crystal & symmetry & system & theory & result \\
\hline
CaMg2 & P63/mmc & - & DFT (PBE) & net magnetic moment μ 0.00 μ_B/atom \\
Pb2BrClF2 & P4/nmm & spin-restricted & r2SCAN meta-GGA & formation enthalpy -1.95 eV atom⁻¹ \\
ZrPa2O5S2 & P3m1 & - & a fit to the RPA's screening (on r2SCAN's bands) & range-separation parameter μ 1.35 Å⁻¹ \\
K2CS3 & C2/c & - & r2SCAN meta-GGA & average volume per atom 32.4 Å3/atom \\
CoZrAs & R3m & - & r2SCAN meta-GGA & average volume per atom 15.9 Å3/atom \\
La2RuOsGe2 & P-4m2 & - & r2SCAN meta-GGA & average volume per atom 22.3 Å3/atom \\
Al3O7P & R3m & - & r2SCAN meta-GGA & modulus of rigidity 96 GPa; Young modulus 246 GPa \\
VTlCl3 & Pnma & - & r2SCAN+U+rVV10 & average volume per atom 24.5 Å3/atom \\
CsCl2 & P42/nmc & - & r2SCAN meta-GGA & average volume per atom 40.0 Å3/atom \\
Mn3Li7P5 & C2 & - & r2SCAN meta-GGA & net magnetic moment μ 0.87 μ_B/atom \\
CsInO2 & I-42d & - & r2SCAN+rVV10 & calculated E_g 2.46 eV \\
Mn3O6H & Cm & - & r2SCAN+U+rVV10 & D_calc 4.75 g/cm3; E_compound − E_competing phases 21 meV per atom \\